Calculated properties

## amorphous In-Ga-Zn-O (In:Ga:Zn = 4:2:3), O atom (neighbours In at 2.16 Å (which has 5 O), In at 2.27 Å (5 O), In at 2.29 Å (6 O), In at 2.38 Å (6 O); 2.02 Å from the defect) at an O vacancy (charge +2; the missing O was bonded to 3 In and 1 Ga; nearest metals In at 2.0 Å, In at 2.4 Å, In at 2.7 Å, Ga at 2.9 Å and In at 3.2 Å)
r²SCAN with half a core hole results
remark: such values missed their lab check; a learned potential made the glass
E_onset(with defect) − E_onset(without defect) for the same atom's O K-edge absorption: -0.31 eV
O K-edge XAS spectral centroid relative to that of the same atom in the absence of the defect: -0.53 eV

## amorphous In-Ga-Zn-O (In:Ga:Zn = 2:1:1), O atom (neighbours Zn at 2.00 Å (which has 3 O), In at 2.06 Å (5 O), In at 2.11 Å (5 O); 2.92 Å from the defect) at an O vacancy (charge 0; the missing O was bonded to 3 In and 1 Zn; nearest metals Zn at 1.8 Å, In at 1.9 Å, In at 2.1 Å, In at 2.2 Å and In at 3.6 Å)
LAK with a full core hole on r²SCAN geometries results
remark: such values missed their lab check; a learned potential made the glass; includes a lasting rearrangement of the glass
E_onset(with defect) − E_onset(without defect) for the same atom's O K-edge absorption: -1.19 eV
O K-edge XAS spectral centroid relative to that of the same atom in the absence of the defect: 0.08 eV

## amorphous In-Ga-Zn-O (In:Ga:Zn = 3:1:1), O atom (neighbours Ga at 1.86 Å (which has 4 O), Ga at 2.06 Å (4 O), In at 2.18 Å (6 O), In at 2.33 Å (6 O); 2.35 Å from the defect) at an O vacancy (charge 0; the missing O was bonded to 1 In and 2 Ga; nearest metals Ga at 1.6 Å, In at 1.7 Å, Ga at 2.4 Å, Zn at 2.6 Å and In at 3.4 Å)
r²SCAN with a full core hole results
remark: such values missed their lab check; a learned potential made the glass
E_onset(with defect) − E_onset(without defect) for the same atom's O K-edge absorption: -0.03 eV
O K-edge XAS spectral centroid relative to that of the same atom in the absence of the defect: -0.26 eV

## amorphous InGaZnO4, O atom (of a hydroxyl; neighbours Zn at 1.95 Å (which has 4 O), In at 2.11 Å (6 O), In at 2.41 Å (6 O); H at 0.979 Å; 0.98 Å from the defect) at interstitial H (charge +1; as a hydroxyl; nearest metals Zn at 2.3 Å, Zn at 2.5 Å, In at 2.5 Å, In at 2.6 Å and In at 2.8 Å)
r²SCAN with half a core hole results
remark: such values missed their lab check; a learned potential made the glass
E_onset(with defect) − E_onset(without defect) for the same atom's O K-edge absorption: 2.07 eV
O K-edge XAS spectral centroid relative to that of the same atom in the absence of the defect: 1.47 eV

## amorphous In-Ga-Zn oxide (In:Ga:Zn = 2:1:2), O atom (of a hydroxyl; neighbours Zn at 1.93 Å (which has 4 O), Zn at 2.07 Å (4 O), In at 2.43 Å (5 O); H at 0.979 Å; 0.98 Å from the defect) at interstitial H (charge +1; as a hydroxyl; nearest metals Zn at 2.4 Å, Zn at 2.5 Å, In at 2.8 Å, Ga at 3.0 Å and In at 3.1 Å)
LAK with a full core hole on r²SCAN geometries results
remark: such values missed their lab check; a learned potential made the glass
E_onset(with defect) − E_onset(without defect) for the same atom's O K-edge absorption: 2.15 eV
O K-edge XAS spectral centroid relative to that of the same atom in the absence of the defect: 0.77 eV

## amorphous In-Ga-Zn-O (In:Ga:Zn = 5:1:6), O atom (of a hydroxyl; neighbours Ga at 2.05 Å (which has 5 O), Zn at 2.12 Å (5 O), In at 2.22 Å (5 O); H at 0.984 Å; 0.98 Å from the defect) at interstitial H (charge +1; as a hydroxyl; nearest metals Zn at 2.6 Å, Ga at 2.7 Å, Zn at 2.8 Å, Zn at 2.8 Å and In at 2.9 Å)
LAK with a full core hole on r²SCAN geometries results
remark: such values missed their lab check; a learned potential made the glass
E_onset(with defect) − E_onset(without defect) for the same atom's O K-edge absorption: 2.55 eV
O K-edge XAS spectral centroid relative to that of the same atom in the absence of the defect: 0.92 eV

## amorphous In-Ga-Zn-O (In:Ga:Zn = 4:1:1), O atom (of a hydroxyl; neighbours In at 2.11 Å (which has 5 O), In at 2.15 Å (5 O); H at 0.990 Å; 0.99 Å from the defect) at interstitial H (charge +1; as a hydroxyl; nearest metals In at 2.6 Å, In at 2.6 Å, In at 2.7 Å, In at 3.2 Å and In at 3.5 Å)
r²SCAN with a full core hole results
remark: such values missed their lab check; a learned potential made the glass; the structure isn't a minimum in HSE06
E_onset(with defect) − E_onset(without defect) for the same atom's O K-edge absorption: 1.68 eV
O K-edge XAS spectral centroid relative to that of the same atom in the absence of the defect: 1.11 eV

## amorphous In-Ga-Zn oxide (In:Ga:Zn = 1:1:2), O atom (neighbours Zn at 1.98 Å (which has 3 O), In at 2.08 Å (6 O), In at 2.16 Å (6 O); 3.37 Å from the defect) at an O vacancy (charge 0; the missing O was bonded to 1 In and 2 Zn; nearest metals In at 1.8 Å, Zn at 1.8 Å, Zn at 2.2 Å, Zn at 2.8 Å and In at 3.4 Å)
r²SCAN with a full core hole results
remark: such values missed their lab check; a learned potential made the glass
E_onset(with defect) − E_onset(without defect) for the same atom's O K-edge absorption: -0.69 eV
O K-edge XAS spectral centroid relative to that of the same atom in the absence of the defect: 0.09 eV